Compound; Method; Remark; log10 of the forward rate constant in s⁻¹ at 200 °C; log10 of the forward rate constant in s⁻¹ at 300 °C; log10 of the forward rate constant in s⁻¹ at 400 °C; log10(k_rev/s⁻¹) at 300 °C, per site at unit coverages
CH₃CH(CH₃)CH₂C(CH₃)CH₃(a) → CH₃CH(CH₃)CHC(CH₃)CH₃(a) + H(a) on the Ru(0001) facet; harmonic transition-state theory on rev-vdW-DF2; this method missed its lab check on barriers; 10.6; 11.0; 11.3; 5.5